Calculated properties

1. Ag3SbSe3 (space group R-3, rhombohedral), As_Sb, 1 of 4 replaced: SCAN+rVV10 calculated largest gap near EF 0.562 eV, calculated energy separation between the highest filled and lowest empty states 0.562 eV
2. HfPdRhSn (space group F-43m, cubic), (110)-oriented surface, film 6.9 angstroms in thickness: HSE calculated electronic band gap 0.0 eV
3. Al2GaLaPd (space group Imm2, orthorhombic): HSE (remark: doubtful: it includes the strain energy of another functional's geometry) formation energy per atom -0.8 eV per atom
4. brownmillerite-type In2O5Sr2, K_Sr, with 25% potassium: HSE (remark: doubtful: the moment doesn't fit the electron count, so bands are partly filled on this k-mesh) calculated largest gap near EF 1.998 eV, calculated energy separation between the highest filled and lowest empty states 0.000 eV, total spin moment ms of the cell 0.500 μB, highest spin moment of any atom 0.151 μB